Computed values

Calculations on the surface reaction CH$_{2}$C(CH)O(ads) + O(ads) → CH$_{2}$C(C)O(ads) + OH(ads) on Rh(111) with r²SCAN+rVV10//rev-vdW-DF2 (remark: the same calculation in rev-vdW-DF2 missed its lab check; the slab's lower magnetic state isn't used) yield an activation barrier from the separately adsorbed reactants of 1.39 eV.
With rev-vdW-DF2, we obtain for the reaction Mo(PhMe)2* + O* → Mo(PhMe)* + cyclo[C(CH3)(O)CHCHCHCHCH]* on Mo(110) (remark: this method missed its lab check; the path may rise further; only an estimate, as no saddle converged) an activation barrier from the separately adsorbed reactants of 1.21 eV.